First-principles data

[DFT-r2SCAN] Mo substituting for Si at the coincidence interface of tetragonal MoSi2(110) with TiN(001), one antisite atom per 1.06 nm², matched at 6:12 surface cells, rotated by 1.7°, TiN strained by 2.7% and -3.8% (remark: not checked against measurements; an idealized interface, with no sites tried inside the TiN): segregation energy from a substitutional site in bulk MoSi2 (negative if bound) (most stable site) = -4.14 eV
[DFT-r2SCAN] S on the Si site at the (112)[1-10] symmetric tilt grain boundary in C11b MoSi2, solute swapped for a Si atom 2.8 Å from the plane of the boundary, one per 0.82 nm² of boundary area (remark: not checked against measurements): segregation energy from a substitutional site in bulk MoSi2 (negative if bound) = -0.40 eV